BaPd$_{2}$PAs (P4mm, #99) by SCAN (remark: doubtful) -> DOS near E$_{F}$ (about ±0.4 eV) 0.352 states/eV per atom
diamond-cubic Ge (Fd-3m), In substituting for Ge, 1 in 32 by GFN1-xTB (tight binding) -> DOS near E$_{F}$ (about ±0.4 eV) 0.118 states/eV per atom
Sn2Si3C4Ge (P3m1), P substituting for C (next to 3 Si and 1 Sn), 1 in 16 by DFT (PBEsol) -> DOS near E$_{F}$ (about ±0.4 eV) 0.119 states/eV per atom
WSiC2 (P63mc) by DFT (PBE) -> DOS near E$_{F}$ (about ±0.4 eV) 0.451 states/eV per atom
MnB$_{2}$ (P6/mmm, #191), Co incorporated on the Mn sublattice, 1 in every 8 substituted by DFT (PBEsol) -> DOS near E$_{F}$ (about ±0.4 eV) 0.360 states/eV per atom, spin polarisation in the vicinity of the Fermi level 20.90 %, net spin magnetic moment per cell 1.998 Bohr magnetons, maximum local spin moment 2.142 Bohr magnetons
Hf$_{3}$InN$_{4}$ (Pm-3m, #221), P incorporated on the N sublattice (next to 6 Hf), 1 in every 16 substituted by r2SCAN meta-GGA -> DOS near E$_{F}$ (about ±0.4 eV) 0.258 states/eV per atom
Ti$_{7}$C$_{2}$N$_{5}$ (C2/m, #12) by DFT (PBEsol) -> DOS near E$_{F}$ (about ±0.4 eV) 0.346 states/eV per atom
ordered W$_{0.5}$Mo$_{0.5}$GeSi (Cmmm, #65), neutral vacancy on the W sublattice, calculated in a cell of 36 atoms by r2SCAN+D3(BJ) -> DOS near E$_{F}$ (about ±0.4 eV) 0.126 states/eV per atom